Computed values

| Compound | Symmetry | Case | Method | Result |
|---|---|---|---|---|
| ordered Pt3Ge1.5Si0.5 | C2/m | - | r²SCAN | DOS near E_F (about ±0.4 eV) 0.341 states/eV per atom |
| ScZr2InN | P4/mmm | neutral nitrogen monovacancy, cell size N_atoms = 30 | GGA-PBEsol | DOS near E_F (about ±0.4 eV) 0.688 states/eV per atom |
| Ba2ZnGa3Al4 | C222 | - | r²SCAN | DOS near E_F (about ±0.4 eV) 0.276 states/eV per atom |
| AgCuNiSn | P21/m | neutral copper monovacancy, cell size N_atoms = 32 | optPBE-vdW | DOS near E_F (about ±0.4 eV) 0.401 states/eV per atom |
| Ba4Ga3Ge | Pmm2 | neutral barium monovacancy (next to 8 Ba, 3 Ga and 4 Ge), cell size N_atoms = 32 | HSE | DOS near E_F (about ±0.4 eV) 0.664 states/eV per atom |
| Zr2Pt3Se10 | P-3m1 | - | r²SCAN | DOS near E_F (about ±0.4 eV) 0.131 states/eV per atom |
| AuIn2 | Fm-3m | Ti substituting for Au, 1 in 8 | MS-PBEl | DOS near E_F (about ±0.4 eV) 0.430 states/eV per atom |
| BaSi2 | P6/mmm | Cs substituting for Ba, 12.5% Cs | rVV10 | DOS near E_F (about ±0.4 eV) 0.544 states/eV per atom |
| Ni6AuIn4Bi | P-6m2 | tin at the indium position (site 2 of 3), 1 of 12 replaced | HSE | DOS near E_F (about ±0.4 eV) 0.361 states/eV per atom |
| MnB | Cmcm | Ni substituting for Mn, 1 in 12 | optB88-vdW | DOS near E_F (about ±0.4 eV) 0.624 states/eV per atom; electron spin polarization in an energy window around E_F 14.46 %; net spin magnetic moment per cell 19.08 Bohr magnetons; largest local spin magnetic moment μ_spin 1.875 Bohr magnetons |
| Sr2ZrTaO6 | P-1 | In substituting for Ta, 1 in 4 | TM | DOS near E_F (about ±0.4 eV) 0.146 states/eV per atom |
| Fe3Co3Pt2Ni2 | Pm | - | LDA | DOS near E_F (about ±0.4 eV) 1.038 states/eV per atom; electron spin polarization in an energy window around E_F -42.03 %; largest local spin magnetic moment μ_spin 2.731 Bohr magnetons |